r2SCAN+U gives Cr1 O5 Sr3 in No. 123 a magnetic moment of 0.0 Bohr magnetons per atom.

r2SCAN+rVV10 predicts that Mo1 O2 Rb2 S2 in No. 15 has a ρ_calc of 3.51 g/cc, an energy above the lowest-energy combination of other phases of -10 meV per atom and a cohesive energy Ec of 4.52 eV per atom.